{"compound": "α-Ga2O3 (R-3c) with Ta/(Ta+Ga) = 3.12% (1.3×10²¹ cm⁻³)", "system": "periodic array of neutral dopants, at the undoped r2SCAN lattice, a competing form, site symmetry 3", "method": "r²SCAN", "remark": "not checked against measurements", "energy relative to the preferred form with site symmetry 1 [eV]": 0.15, "average first-shell distance around tantalum [Å]": 2.054, "shortest bond length around Ta [Å]": 2.009, "longest bond distance from Ta to its first coordination shell [Å]": 2.100, "displacement of the Ta atom from its ideal lattice site [Å]": 0.03, "spin magnetic moment per dopant atom [μ_B]": 1.26}
{"compound": "HfO2:Y (Pca2₁, 6.25% cation-site substitution, 1.56% of O sites vacant for charge balance)", "system": "(111) thin film, in-plane biaxial strain -3%, one Hf30Y2O63 quasirandom supercell, homogeneous ferroelectric switching along the Pbcm path in which O²⁻ penetrates the cation planes", "method": "GGA-PBEsol", "remark": "not checked against measurements", "ferroelectric switching barrier [meV per formula unit]": 143.6, "relative energy of the reversed state (initial state = 0, dopants not redistributed) [meV per formula unit]": 11.2, "Ps along c (ΔP/2) [μC/cm2]": 66.7}
{"compound": "aqueous cleavage of the Sn-O bond of Sn(OH)3-OZn(OH)(H2O)2 (a cluster model of an oxide of In, Ga, Zn or Sn, such as IGZO or ITO) by acid hydrolysis with H3O⁺", "system": "3 extra explicit H2O, [etchant] = 1 M, hydrolysis pathway", "method": "ωB97M-V/SMD//B3LYP-D4", "remark": "this method missed its lab check; the metal has fewer neighbors than in many solids, so may react far more easily than its film; the metal may hold too few waters; ωB97M-V's barriers on metals are below measured ones; forms with a further bridge, which can be much lower, were left out", "activation free energy at 25 °C (largest rise from the reactants or any earlier minimum) [kJ/mol]": 53.3, "log10 of the Eyring rate constant per bond (s⁻¹) at 25 °C and 1 M etchant": 3.5}
{"compound": "amorphous indium gallium zinc oxide with an atomic ratio of In:Ga:Zn = 4:1:1", "system": "O atom (bonded to 2 In and 1 Ga; 3.01 Å from the defect) at an O vacancy with one H 4.0 Å away (charge -1; as H on metal; the missing O was bonded to 4 In; the metals nearest to the vacant site are In at 1.7 Å, In at 1.9 Å, In at 2.0 Å, Zn at 3.7 Å and Ga at 3.8 Å)", "method": "r²SCAN", "remark": "not checked against measurements; a learned potential made the glass; metals trap two of the electrons, and in HSE06 such forms are almost never as stable as charge +1; without the cell's charged background, about 0.2 eV higher per unit of positive charge; with the core hole its sign may differ", "initial-state O 1s core-level shift (CLS) from the mean O binding energy in the defect-free film [eV]": 0.08, "initial-state O 1s core-level binding energy shift relative to the same atom in the defect-free structure [eV]": -0.24}